Simulation summary

Crystal; Case; Functional; Remark; Result
amorphous HfO2 between TaN(001) electrodes with 4.8 more O per nm²; "Hf atom (bonded to 6 O at 2.06 to 2.36 Å and 1 N at 2.51 Å; 2.6 Å from the defect's centre; 2.9 Å into the amorphous HfO2 from the electrode's outer plane) at H on O's site (1.9 Å into the amorphous HfO2 from the electrode's outer plane) in a stack"; PBEsol ΔSCF on r2SCAN geometries; "atoms' shifts narrowly missed their lab check; one small model of the interface; the stack has a lower, rebuilt form; includes a wider rearrangement of the stack; atoms move off their sites; the oxide's binding energies are probably too high"; Hf 4f XPS binding energy difference (solid vs. Fermi level minus gas-phase HfF4 vs. vacuum level) -8.17 eV
HfO2/SiO2 on Si(001); mean line of the regular Hf atoms inside the amorphous HfO2 in a stack; r2SCAN ΔSCF on HSE06 geometries; one small model of the interface; difference of the Hf 4f binding energy from that of gaseous HfF4 (the solid's counted from the valence band maximum of Si, and the gas's from the vacuum level) -8.02 eV
m-HfO2(010) between W(110) electrodes; "Hf atom (bonded to 5 O at 2.08 to 2.18 Å and 1 W at 3.15 Å; 4.3 Å from the defect's centre; 3.0 Å into the monoclinic HfO2(010) from the electrode's outer plane) at N on O's site (1.5 Å outside the electrode's outer plane) in a stack"; PBEsol ΔSCF on r2SCAN geometries; "atoms' shifts narrowly missed their lab check; one small model of the interface; atoms move off their sites; a final state screened by an electron from the metal, up to 1 eV under the poorly screened one; the oxide's binding energies are probably too high"; Hf 4f XPS binding energy difference (solid vs. Fermi level minus gas-phase HfF4 vs. vacuum level) -8.77 eV
monoclinic HfO2(010) between TiN(001) electrodes with 3.7 more O per nm²; "Hf atom (bonded to 6 O at 1.99 to 2.27 Å; 3.4 Å from the defect's centre; 3.5 Å into the monoclinic HfO2(010) from the electrode's outer plane) at La on Hf's site (2.8 Å into the monoclinic HfO2(010) from the electrode's outer plane) in a stack"; LAK ΔSCF on r2SCAN geometries; "atoms' shifts narrowly missed their lab check; one small model of the interface; the oxide's binding energies are probably too high"; Hf 4f XPS binding energy difference (solid vs. Fermi level minus gas-phase HfF4 vs. vacuum level) -8.82 eV
TiN(111)–orthorhombic Hf0.5Zr0.5O2–TiN(111) sandwich structure with its oxygen content raised by 5.6 atoms/nm²; "Hf atom (bonded to 1 H at 1.99 Å and 6 O at 2.04 to 2.39 Å; bonded to the added H; 2.7 Å into the orthorhombic Hf0.5Zr0.5O2 from the electrode's outer plane that the polarization points towards) at H on O's site (1.9 Å into the orthorhombic Hf0.5Zr0.5O2 from the electrode's outer plane that the polarization points towards) in a stack"; PBEsol ΔSCF on r2SCAN geometries; "atoms' shifts narrowly missed their lab check; one small model of the interface; the oxide has a head-to-head domain wall; a final state screened by an electron from the metal, up to 1 eV under the poorly screened one; the oxide's binding energies are probably too high"; Hf 4f XPS binding energy difference (solid vs. Fermi level minus gas-phase HfF4 vs. vacuum level) -9.08 eV
Ti3AlC(001)/a-HfO2/Ti3AlC(001) MIM structure; "Hf atom (bonded to 1 N at 2.04 Å and 5 O at 2.06 to 2.39 Å; bonded to the added N; 2.8 Å into the amorphous HfO2 from the electrode's outer plane) at N on O's site (1.6 Å into the amorphous HfO2 from the electrode's outer plane) in a stack"; r2SCAN ΔSCF; "atoms' shifts narrowly missed their lab check; one small model of the interface; the stack's own moments are left out; the oxide's binding energies are probably too high"; Hf 4f XPS binding energy difference (solid vs. Fermi level minus gas-phase HfF4 vs. vacuum level) -8.67 eV
monoclinic HfO2(010) film with Mo(110) top and bottom electrodes and 5.6 × 10¹⁴ cm⁻² of extra oxygen; "Hf atom (bonded to 1 N at 2.03 Å and 5 O at 2.11 to 2.21 Å; bonded to the added N; 3.2 Å into the monoclinic HfO2(010) from the electrode's outer plane) at N on O's site (4.5 Å into the monoclinic HfO2(010) from the electrode's outer plane) in a stack"; r2SCAN ΔSCF; "atoms' shifts narrowly missed their lab check; one small model of the interface; the oxide's binding energies are probably too high"; Hf 4f XPS binding energy difference (solid vs. Fermi level minus gas-phase HfF4 vs. vacuum level) -9.13 eV